First-principles data

Within MACE-MPA-0 (machine-learned potential), TiAl4O8 (space group C2/m) is found to have a cell volume per atom of 10 Å3/atom.

Within r²SCAN, PtNiAs4 (space group P21/c) is found to have a cell volume per atom of 17 Å3/atom.

Within LDA, InLaTe2 (space group Amm2) is found to have a cell volume per atom of 29 Å3/atom.

Fe3Ru3TiHf2Ge3 (space group Imm2) was studied in SevenNet-0 (machine-learned potential), where its cell volume per atom equals 14 Å3/atom.

CaBa4Se5 (space group R-3m) was studied in optB88-vdW, where its cell volume per atom equals 35 Å3/atom.

Within PBEsol, GaAlNa2Se4 (space group I-42m) is found to have a cell volume per atom of 22 Å3/atom.

Within HSE06, NaRhTe2 (space group R3m) is found to have a cell volume per atom of 26 Å3/atom.

Within PET-OMat-S (machine-learned potential), Cu3ZrY2 (space group P-3m1) is found to have a cell volume per atom of 20 Å3/atom.

Al6CoLa (space group P4/mmm) was studied in PBEsol, where its cell volume per atom equals 18 Å3/atom.

Sn2Ir2Cd (space group P-3m1) (+1% isotropic strain within the (0001) plane) was studied in OFR2, where its cell volume per atom equals 19 Å3/atom.

CsBC (space group P-6m2) was studied in PET-OMat-S (machine-learned potential), where its cell volume per atom equals 15 Å3/atom.

beta-cobalt aluminide (+2% isotropic strain within the (111) plane) was studied in MS2, where its cell volume per atom equals 12 Å3/atom.

Zr3BN (space group R32) was studied in PBEsol, where its cell volume per atom equals 15 Å3/atom.

Within LDA, ZrAl7 (space group Fm-3m) is found to have a cell volume per atom of 16 Å3/atom.

InGa4N5 (space group I-4m2) was studied in SevenNet-l3i5 (machine-learned potential), where its cell volume per atom equals 13 Å3/atom.

Within PET-MAD-S 1.6 (machine-learned potential), TlZnCsF4 (space group I4mm) is found to have a cell volume per atom of 18 Å3/atom.